DFT results

Q: What does HSE06 give for monoclinic As3Ba2 in P21/c, #14?
A: The calculated band gap is 1.19 eV.